{"compound": "tetragonal Ti2Fe2IrPdAl2", "space_group": "P-4m2", "method": "r2SCAN meta-GGA", "Ti 3d orbital occupancy per atom": 2.8, "DOS-weighted average of E − EF over occupied Ti 3d states [eV]": -2.49, "Fe 3d orbital occupancy per atom": 7.0, "DOS-weighted average of E − EF over occupied Fe 3d states [eV]": -1.55, "Ir 5d orbital occupancy per atom": 8.0, "DOS-weighted average of E − EF over occupied Ir 5d states [eV]": -3.80}
{"compound": "tetragonal calcium iridium gold germanide Ca2Ir3AuGe4", "space_group": "P-4m2", "method": "r2SCAN meta-GGA", "Ir 5d orbital occupancy per atom": 8.2, "DOS-weighted average of E − EF over occupied Ir 5d states [eV]": -2.97, "Au 5d orbital occupancy per atom": 9.6, "DOS-weighted average of E − EF over occupied Au 5d states [eV]": -5.67, "Ge 4s orbital occupancy per atom": 1.5, "DOS-weighted average of E − EF over occupied Ge 4s states [eV]": -9.41}
{"compound": "orthorhombic Ca3Ag8Zn3 intermetallic", "space_group": "Immm", "method": "r2SCAN meta-GGA", "Ag 4d orbital occupancy per atom": 9.9, "DOS-weighted average of E − EF over occupied Ag 4d states [eV]": -5.04, "Zn 3d orbital occupancy per atom": 10, "DOS-weighted average of E − EF over occupied Zn 3d states [eV]": -7.59}
{"compound": "Cs2ZnPb", "space_group": "Cmcm", "method": "r2SCAN meta-GGA", "Pb 6p orbital occupancy per atom": 4.0, "band center ε_6p − E_VBM of occupied Pb states [eV]": -1.05}
{"compound": "monoclinic Cu5Au6In intermetallic", "space_group": "P2/m", "method": "r2SCAN meta-GGA", "Cu 3d orbital occupancy per atom": 9.8, "DOS-weighted average of E − EF over occupied Cu 3d states [eV]": -2.54, "Au 5d orbital occupancy per atom": 9.7, "DOS-weighted average of E − EF over occupied Au 5d states [eV]": -4.88, "In 5s orbital occupancy per atom": 1.3, "DOS-weighted average of E − EF over occupied In 5s states [eV]": -6.68}
{"compound": "PtC10N2H8Cl2F2", "space_group": "P-1", "method": "r2SCAN+rVV10", "C 2p orbital occupancy per atom": 2.7, "band center ε_2p − E_VBM of occupied C states [eV]": -5.70, "Cl 3p orbital occupancy per atom": 5.5, "band center ε_3p − E_VBM of occupied Cl states [eV]": -2.23, "F 2p orbital occupancy per atom": 5.3, "band center ε_2p − E_VBM of occupied F states [eV]": -6.57}
{"compound": "cubic Mn2NbGa intermetallic", "space_group": "Fm-3m", "method": "r2SCAN meta-GGA", "Mn 3d orbital occupancy per atom": 5.6, "DOS-weighted average of E − EF over occupied Mn 3d states [eV]": -2.70, "Nb 4d orbital occupancy per atom": 4.5, "DOS-weighted average of E − EF over occupied Nb 4d states [eV]": -2.34, "Ga 4s orbital occupancy per atom": 1.2, "DOS-weighted average of E − EF over occupied Ga 4s states [eV]": -7.49}
{"compound": "monoclinic V3O5F3", "space_group": "Cc", "method": "r2SCAN+U", "V 3d orbital occupancy per atom": 2.9, "band center ε_3d − E_VBM of occupied V states [eV]": -4.24, "O 2p orbital occupancy per atom": 4.7, "band center ε_2p − E_VBM of occupied O states [eV]": -3.94, "F 2p orbital occupancy per atom": 5.6, "band center ε_2p − E_VBM of occupied F states [eV]": -4.96}
{"compound": "Ti4Ta2In", "space_group": "C2/m", "method": "r2SCAN meta-GGA", "In 5p orbital occupancy per atom": 2.7, "DOS-weighted average of E − EF over occupied In 5p states [eV]": -2.77}
{"compound": "hexagonal Nb2AuGa3 intermetallic", "space_group": "P6_3/mmc", "method": "r2SCAN meta-GGA", "Nb 4d orbital occupancy per atom": 4.3, "DOS-weighted average of E − EF over occupied Nb 4d states [eV]": -2.10, "Au 5d orbital occupancy per atom": 9.4, "DOS-weighted average of E − EF over occupied Au 5d states [eV]": -6.19, "Ga 4s orbital occupancy per atom": 0.9, "DOS-weighted average of E − EF over occupied Ga 4s states [eV]": -8.08}
{"compound": "monoclinic lithium strontium thorium selenide Li2SrThSe4", "space_group": "P2/m", "method": "r2SCAN+rVV10", "Th 6d orbital occupancy per atom": 2.3, "Th 5f orbital occupancy per atom": 0.6, "band center ε_5f − E_VBM of occupied Th states [eV]": -1.11, "Se 4p orbital occupancy per atom": 4.9, "band center ε_4p − E_VBM of occupied Se states [eV]": -1.57}
{"compound": "monoclinic CaMgAuIn intermetallic", "space_group": "C2/m", "method": "r2SCAN meta-GGA", "Au 5d orbital occupancy per atom": 9.7, "DOS-weighted average of E − EF over occupied Au 5d states [eV]": -5.07, "In 5s orbital occupancy per atom": 1.4, "DOS-weighted average of E − EF over occupied In 5s states [eV]": -5.49, "In 5p orbital occupancy per atom": 2.7, "DOS-weighted average of E − EF over occupied In 5p states [eV]": -2.63}